Calculated properties

Q: What does r2SCAN give for Sr2CaMgC4O12 in Pm?
A: The energy of mixing from SrCaC2O6 and SrMgC2O6 in the Pmc21 structure is -9.092 meV/atom.